Sn in place of one Si atom 5.1 Å below the Si-terminated PtSi(011) surface, axes b < a < c / BEEF-vdW on rescaled rev-vdW-DF2 geometries (remark: the same calculation in rev-vdW-DF2 missed its lab check on pure metals) / substitution energy (Sn taken from solid α-Sn, Si returned to solid Si): 0.93 eV
aqueous cleavage of the Si-C bond of Si(OH)3-CH2OH (a cluster model of a low-k film, as made or after a plasma) by OH⁻, 3 extra explicit H2O, [etchant] = 1 M, associative pathway / PBE0-D3(BJ)/SMD//B3LYP-D4 (remark: this method missed its lab check; the change with temperature is unreliable) / log10 of the Eyring rate per bond in s⁻¹ (80 °C, 1 mol/L of etchant): -5.0
GaAs, H(i)–As(Ga) pair, charge +1, atom: As with 1 H at 1.53 Å, 3 Ga at 2.45 to 2.46 Å and 1 As at 3.05 Å, 1.5 Å from the defect / HSE06 ΔSCF on r2SCAN geometries (remark: such values missed their lab check; one k-point can split like atoms by about 0.3 eV) / core-level As 3d binding-energy shift (relative to the perfect crystal): 0.32 eV
a-InGaZnO4 (cooling rate 3 K/ps), Ga atom (bonded to 5 O; to 6 O without the defect; 2.21 Å from the defect) at an O vacancy holding one H (charge +1; as H on metal; the missing O was bonded to 2 In, 1 Ga and 1 Zn; nearest metals In at 2.1 Å, Zn at 2.2 Å, Ga at 2.2 Å, In at 2.8 Å and Ga at 3.3 Å) / DFT-r2SCAN (remark: not checked against measurements; a learned potential made the glass; includes a lasting rearrangement of the glass; without the cell's charged background, about 0.2 eV higher per unit of positive charge; with the core hole its sign may differ) / initial-state Ga 1s binding-energy shift (relative to its element's mean in the defect-free film): 0.61 eV / initial-state Ga 1s binding-energy shift (relative to the same atom without the defect): 0.51 eV
the gas-phase dissociative electron attachment e⁻ + Si(vinyl)Cl → SiCl + C2H3⁻ / PBE0-D3(BJ)//ωB97X-D3(BJ) (remark: not checked against measurements) / thermochemical threshold energy at 0 K: 2.98 eV
alpha-quartz SiO2, Mg(Si)–C(O) pair, charge 0, spin 1, about C1 symmetry, nucleus: O with 2 Si at 1.61 to 1.62 Å, 3.09 Å from the atom with the most spin / DFT-HSE06 (remark: the ground state is unsure) / net p spin on the atom (in its PAW sphere): 0.007 electrons
borophosphosilicate glass with three B and two P to 14 Si (modelled as Si28B6P4O75), reaction Si-O + H2O → Si-OH + H-O of one molecule with one Si-O bond, at one 1.62 Å bond picked as typical, with the attacked Si bonded to 4 O, and the leaving O to 2 Si at an angle of 143° to the bond / transition-state theory on r2SCAN+rVV10 (remark: not checked against measurements; the glass is a bond-switching model; rough, as the saddle's unstable mode wasn't resolved; no tunnelling or back reaction) / log10 of the prefactor in s⁻¹ (including the zero-point term, 900 °C): 11.9
freestanding (011)-oriented HfO2 thin film 8 cation layers thick, cut from the ferroelectric orthorhombic Pca2_1 phase, [001] polar axis, 1 N per 37 Å² cell replacing O on the positive side, each paired with one H⁺ added to the negative side / r2SCAN+rVV10 (remark: not checked against measurements) / mean bond length of N bound to 4 cations (inside the film): 2.13 Å / mean Bader charge of N bound to 4 cations (inside the film): -1.63 e